Computed values

crystal & symmetry & system & functional & remark & relaxed ΔW_sep per Al atom (bulk-to-surface E_seg, negative if embrittling) [eV] & relative shift of the relaxed separation work from the pure-crystal value [%] \\
\hline
cubic Cu & Fm-3m & (100) cleavage with Al replacing Cu atoms at the fracture plane, Al areal density 3.92 nm⁻², i.e. 1 per 4 in-plane primitive cells, uncharged cell, interlayer spacing 1.79 Å at the cut & r2SCAN+rVV10 on r2SCAN geometries & the same calculation in r2SCAN missed its lab check & -0.17 & -2.6 \\